{"formula": "a Ga vacancy with added H near the interface of amorphous HfO2 on amorphous InGa3Zn2O8", "case": "3.0 Å into the amorphous InGa3Zn2O8 from interface 1", "xc": "HSE06 hybrid DFT", "remark": "one site in one model", "total spin moment in charge state -1 [μ_B]": 1, "H–O bond length, the shortest bond of the H atom, in charge state -1 [Å]": 0.968, "IAO charge of the H atom, charge state -1 [e]": 0.40, "largest Hirshfeld-projected spin on any one atom, an O atom, charge state -1 [μ_B]": 0.88}
{"formula": "aqueous Si-N acid hydrolysis of Si(OH)3-NHSiH3 (SiN cluster model) with H3O⁺", "case": "3 further explicit waters, etchant at 1 mol/L, associative path", "xc": "ωB97M-V/C-PCM//B3LYP-D4", "remark": "this method missed its lab check; the change with temperature is unreliable; ωB97M-V's Si-N barriers are far below those from measured etch rates", "log10 of the Eyring rate constant per bond (s⁻¹) at 80 °C and 1 M etchant": 4.7, "log10 of the Eyring rate constant per bond (s⁻¹) at 160 °C and 1 M etchant": 4.2}
{"formula": "gas-phase dissociative electron attachment e⁻ + WO2Et2 → W(O)Et2⁻ (rearranged) + O", "xc": "ωB97M-V//ωB97X-D3(BJ)", "remark": "not checked against measurements", "0 K thermochemical limit for the reaction [eV]": 5.21}
{"formula": "a 3-atom Ni cluster on Ru(0001)", "case": "lowest flat-lying form", "xc": "r²SCAN+rVV10", "closest Ni···Ni contact within the cluster [Å]": 2.39, "shortest interatomic distance to Ru in the surface [Å]": 2.42, "Σq_Bader over the cluster atoms [e]": 0.13, "total Hirshfeld spin moment of the cluster [μ_B]": 2.4, "E_adh, frozen free-cluster reference (positive = bound) [eV]": 8.72}
{"formula": "gas-phase dissociation GaCl2(OtBu) → GaCl(OtBu) + Cl", "xc": "ωB97M-V//ωB97X-D3(BJ)", "remark": "not checked against measurements", "bond dissociation energy D_0 [eV]": 4.20}
{"formula": "fcc Ir(111) with a thin melt-quenched Si3N4 overlayer", "case": "layer of 48 atoms per nm², mean of 2 samples, 102 Å² surface cell", "xc": "r²SCAN + Boltzmann transport", "remark": "this method missed its lab check; a learned potential made the layer", "degree of diffuse electron scattering, 1 - p (0 when purely specular)": 0.807, "thickness-normalized surface resistivity contribution, Δρ·t per surface, thick film [μΩ cm nm]": 4.73}
{"formula": "a 5-layer stack of BN in Ab Ba Cb Ba Ab stacking", "case": "sites lettered from the bottom, anions in capitals", "xc": "r²SCAN+rVV10", "remark": "not checked against measurements", "difference in mean electrostatic potential at the atomic sites (layer 5 minus layer 4, counted from the bottom) [mV]": -22.5, "transferred electron density Δn from layer 4 (lower) to layer 5 (upper) [×10¹² cm⁻²]": 0.17}
{"formula": "bixbyite diindium trioxide", "case": "Ag_In, C2-symmetric In site, neutral, 1e20 defects/cm³", "xc": "HSE06 (partly with r²SCAN force constants) + T-matrix and Boltzmann transport", "remark": "the same calculation in r2SCAN missed its lab check; the change in the bonds probably reaches beyond the atoms calculated", "average phonon-defect scattering rate at 0.5 THz [ns⁻¹]": 0.012, "average phonon-defect scattering rate at 1 THz [ns⁻¹]": 0.18, "average phonon-defect scattering rate at 1.5 THz [ns⁻¹]": 0.88, "average phonon-defect scattering rate at 2 THz [ns⁻¹]": 3.0, "average phonon-defect scattering rate at 3 THz [ns⁻¹]": 16, "average phonon-defect scattering rate at 4 THz [ns⁻¹]": 32}